Calculations on Ca1 Cr4 O8 [R-3m] with r2SCAN+U yield a calculated whole band gap of the insulating spin of 4.02 eV.
Calculations on Co1 Ni1 Y1 [Imma] with r2SCAN meta-GGA yield a volume of 15.3 Å³/atom.
Calculations on Ca3 Cu1 Pd1 [P2_1/m] with r2SCAN meta-GGA yield an elastic constant (C11) of 55.8 GPa, an elastic constant (C12) of 31.3 GPa, an elastic constant (C13) of 24.8 GPa, an elastic constant (C22) of 62.2 GPa, an elastic constant (C23) of 36.9 GPa and an elastic constant (C33) of 46.0 GPa.
Calculations on K3 S3 Zr1 [C2/m] with r2SCAN+rVV10 yield a calculated least direct gap of 0.80 eV.
With r2SCAN meta-GGA, we obtain for Mg3HfNi4 [P4/mmm] a net magnetic moment of 0.00 μB/atom.
With r2SCAN meta-GGA, we obtain for La2AgPtO6 [C2/m] an electrons per atom (filled shells, Ag 4d) of 9.4, a band centre from the valence band top (filled shells, Ag 4d) of -3.56 eV, an electrons per atom (filled shells, La 5d) of 1.1, a band centre from the valence band top (filled shells, La 5d) of -3.38 eV, an electrons per atom (filled shells, La 4f) of 0.2 and a band centre from the valence band top (filled shells, La 4f) of -2.50 eV.
With r2SCAN meta-GGA, we obtain for I3 O9 Tb1 [P2_1/c] an electrons per atom (filled shells, Tb 5d) of 1.1, a band centre from the valence band top (filled shells, Tb 5d) of -3.13 eV, an electrons per atom (filled shells, I 5p) of 2.2, a band centre from the valence band top (filled shells, I 5p) of -4.91 eV, an electrons per atom (filled shells, O 2p) of 4.9 and a band centre from the valence band top (filled shells, O 2p) of -2.14 eV.
Calculations on Gd3Ni13B2 [P6/mmm] with r2SCAN meta-GGA yield a mean Bader charge (Gd) of 1.55 e, a mean Bader charge (Ni) of -0.31 e and a mean Bader charge (B) of -0.33 e.
Calculations on Al1 Au3 Ba1 [Immm] with r2SCAN meta-GGA yield a quadrupole coupling size (Al) of 4.60 MHz and a highest NQR line (Al) of 1.38 MHz.
With r2SCAN+rVV10, we obtain for C10H12N4OS [P-1] a volume of 9.2 Å³/atom.
Calculations on SrRuZnP [P4/nmm] with r2SCAN meta-GGA yield a daylight through a 10 nm film of 37 %, a width of hyperbolic range of 0.32 eV and a mean interband ε2 from 800 to 2500 nm of 20.
With r2SCAN+rVV10, we obtain for In1 Sb1 Te2 [R-3m] a states at Fermi level with spin-orbit coupling of 0.07 per eV per atom.